Calculated properties

tin telluride (Sn$_2$Te$_5$) (C2/m, no. 12), (010) slab, 8.6 Å thick; r2SCAN meta-GGA; average nearest-neighbor distance ⟨d$_{NN}$⟩: 2.818 Å; film thickness (nucleus to nucleus): 6.629 Å; minimum atomic pair distance r$_{min}$: 2.767 Å
titanium nickel phosphide (TiNiP) (Pnma, no. 62), (001) slab, 6.9 Å thick; r2SCAN meta-GGA; average nearest-neighbor distance ⟨d$_{NN}$⟩: 2.327 Å; film thickness (nucleus to nucleus): 5.677 Å; minimum atomic pair distance r$_{min}$: 2.199 Å
ScPt3Ga3 (R-3), (0001) surface, 11.7 Å film; r2SCAN meta-GGA; average nearest-neighbor distance ⟨d$_{NN}$⟩: 2.531 Å; film thickness (nucleus to nucleus): 10.90 Å; minimum atomic pair distance r$_{min}$: 2.488 Å
Na3Ca2TaO6 (Fddd), (001) surface, 14.6 Å film; HSE06 hybrid DFT; average nearest-neighbor distance ⟨d$_{NN}$⟩: 2.141 Å; film thickness (nucleus to nucleus): 12.93 Å; minimum atomic pair distance r$_{min}$: 1.950 Å
copper(II) metavanadate (CuV$_2$O$_6$) (P-1, no. 2), (110) slab, 9.6 Å thick; DFT (PBEsol); average nearest-neighbor distance ⟨d$_{NN}$⟩: 1.712 Å; film thickness (nucleus to nucleus): 10.35 Å; minimum atomic pair distance r$_{min}$: 1.586 Å
K$_2$TeBr$_4$I$_2$ (C2/m, no. 12), (001) slab, 12.9 Å thick; HSE06 hybrid DFT; average nearest-neighbor distance ⟨d$_{NN}$⟩: 2.912 Å; film thickness (nucleus to nucleus): 11.14 Å; minimum atomic pair distance r$_{min}$: 2.709 Å
Sc4PdNi3 (R-3m), (10-10) surface, 5.2 Å film; r2SCAN meta-GGA; average nearest-neighbor distance ⟨d$_{NN}$⟩: 2.526 Å; film thickness (nucleus to nucleus): 3.940 Å; minimum atomic pair distance r$_{min}$: 2.450 Å
intermetallic Au$_2$CuSn$_4$ (C2/m, no. 12), (001) slab, 5.9 Å thick; r2SCAN meta-GGA; average nearest-neighbor distance ⟨d$_{NN}$⟩: 2.684 Å; film thickness (nucleus to nucleus): 3.191 Å; minimum atomic pair distance r$_{min}$: 2.659 Å
intermetallic VCr$_7$ (I4/mmm, no. 139), (100) slab, 6.0 Å thick; r2SCAN meta-GGA; average nearest-neighbor distance ⟨d$_{NN}$⟩: 2.399 Å; film thickness (nucleus to nucleus): 4.093 Å; minimum atomic pair distance r$_{min}$: 2.364 Å
intermetallic MgYPd (Pnma, no. 62), (001) slab, 8.6 Å thick; r2SCAN meta-GGA; average nearest-neighbor distance ⟨d$_{NN}$⟩: 2.746 Å; film thickness (nucleus to nucleus): 7.119 Å; minimum atomic pair distance r$_{min}$: 2.663 Å
copper germanium sulphide (Cu$_2$GeS$_3$) (Imm2, no. 44), (010) slab, 5.5 Å thick; r2SCAN meta-GGA; average nearest-neighbor distance ⟨d$_{NN}$⟩: 2.200 Å; film thickness (nucleus to nucleus): 3.857 Å; minimum atomic pair distance r$_{min}$: 2.194 Å
intermetallic Sc$_3$Pt$_2$, thin film exposing the (10-10) face, ~12 Å thick, outermost Pt replaced by Ag; DFT (PBEsol); average nearest-neighbor distance ⟨d$_{NN}$⟩: 2.708 Å; vertical height h between the lowest and highest atoms: 10.51 Å; separation between a replacement atom and the closest atom in the rest of the thin film: 2.763 Å
MnFe2Pt (I4/mmm), (100) surface, 5.4 Å film; DFT (PBEsol) (remark: not the ground state); average nearest-neighbor distance ⟨d$_{NN}$⟩: 2.483 Å; film thickness (nucleus to nucleus): 3.706 Å; minimum atomic pair distance r$_{min}$: 2.420 Å
Sr3Pd2Sn3 (C2/m), (010) surface, 7.0 Å film; DFT (PBEsol); average nearest-neighbor distance ⟨d$_{NN}$⟩: 2.883 Å; film thickness (nucleus to nucleus): 4.805 Å; minimum atomic pair distance r$_{min}$: 2.615 Å
Ag2SiSeTe2 (Cmc21), (010) surface, 3.7 Å film; HSE06 hybrid DFT; average nearest-neighbor distance ⟨d$_{NN}$⟩: 2.428 Å; film thickness (nucleus to nucleus): 2.367 Å; minimum atomic pair distance r$_{min}$: 2.183 Å
Au1 N1 Sr2 (#166), (11-20) surface plane, 5.7 Å thin film; r2SCAN meta-GGA; average nearest-neighbor distance ⟨d$_{NN}$⟩: 2.623 Å; film thickness (nucleus to nucleus): 4.330 Å; minimum atomic pair distance r$_{min}$: 2.352 Å